compound; system; theory; remark; result
hydroxylated m-ZrO2(-111) (4.5 bridging OH nm⁻²) after exchange of 4.5 OH nm⁻² for Br; 1.33 nm² surface cell; HSE06//r2SCAN+rVV10; -; shift of the vacuum level from the unmodified surface (against the potential deep in the slab) 1.68 eV
tricarbonyl(2,3-dimethylbutadiene)ruthenium adsorbed on amorphous Si2N2O with 1.7 NH2, 3.4 OH and 3.4 NH per nm²; molecular adsorption, coverage 0.85 nm⁻²; ωB97M-V//r2SCAN+rVV10; "not checked against measurements; one small patch, and a learned potential made the glass; the surface is metastable, as it has a lower form"; adsorption energy (negative if bound) -0.90 eV
amorphous In-Ga-Zn-O (In:Ga:Zn = 5:1:3); "Zn atom (bonded to 4 O; 3.03 Å from the defect) at interstitial H (charge +1; as a hydroxyl; nearest metals Zn at 2.6 Å, In at 2.8 Å, Zn at 2.8 Å, In at 2.9 Å and Ga at 3.0 Å)"; HSE06 on r2SCAN geometries; "such values missed their lab check; a learned potential made the glass; includes a lasting rearrangement of the glass"; quadrupole coupling C_Q of ⁶⁷Zn 23.9 MHz
otherwise H-covered Si(001)-2×1; reaction B(CH3)3(g) → B(CH3)2* + CH3* (dissociative adsorption) at the two atoms of one dimer (bare Si and bare Si), 2.36 nm² cell; r2SCAN+rVV10; -; "B-Si distance at the transition state (a bond that the reaction forms) 2.21 Å; C-Si distance at the transition state (a bond that the reaction forms) 2.38 Å; B-C distance at the transition state (a bond that the reaction breaks) 1.66 Å"
Si–Si bond cleavage in the silicon cluster model SiH3-SiH3 by HF2⁻ in aqueous solution; 3 additional explicit water molecules, 1 M etchant, associative mechanism; r2SCAN-D4/SMD//B3LYP-D4; this method missed its lab check; "Gibbs energy of the reactant complex relative to the separated reactants (25 °C) 26.5 kJ/mol; Gibbs energy of the first transition state relative to the separated reactants (Si-F forms and 2 H transfers, 25 °C) 62.2 kJ/mol; Gibbs energy of the first intermediate relative to the separated reactants (adduct, 25 °C) 56.6 kJ/mol; Gibbs energy of the second intermediate relative to the separated reactants (with the bond broken and a new group on the center, 25 °C) 93.1 kJ/mol; Gibbs energy of the third intermediate relative to the separated reactants (with the bond broken and a new group on the center, 25 °C) 89.1 kJ/mol; Gibbs energy of the product complex relative to the separated reactants (25 °C) -66.3 kJ/mol"
gaseous c-Si5H10⁻; doublet, anion of: cyclopentasilane; ωB97X-D3(BJ); -; zero-point energy 2.271 eV
freestanding anatase (I41/amd) TiO2 (110) slab with 8 cation layers; clean surface; LDA on r2SCAN+rVV10 geometries; "not checked against measurements; these methods wrongly put other TiO2 phases below rutile"; "energy relative to the bulk rutile (P42/mnm) phase 522.5 meV per cation; energy of the crystal that it was cut from relative to the bulk rutile (P42/mnm) phase -35.8 meV per cation"
amorphous HfO2 film surface with an areal OH density of 6.7/nm²; "reaction [C4H10O3Si]H* + HfCp(NMe2)3 → [C4H10O3Si]Hf(C5H5)(NMe2)2* + HNMe2 (HfCp(NMe2)3 = (cyclopentadienyl)tris(dimethylamido)hafnium) at a full inhibitor layer of butyltrihydroxysilane (bound by Si(nBu)(OH)3 + OH* → SiC4H11O3* + H2O; 4.2 per nm²), less one molecule per cell,, surface cell area 1.19 nm², p = 10 Pa"; transition-state theory on optB88-vdW//r2SCAN+rVV10; "not checked against measurements; an unconfirmed saddle; one patch of a glass that a learned potential made; the reference layer relaxed to a lower form; the separated products may be too high; with estimated vibrations"; "log10 of the net rate per site in s⁻¹, ignoring competing reactions (150 °C) 4.1; log10 of the net rate per site in s⁻¹, ignoring competing reactions (250 °C) 4.0; log10 of the net rate per site in s⁻¹, ignoring competing reactions (350 °C) 3.3"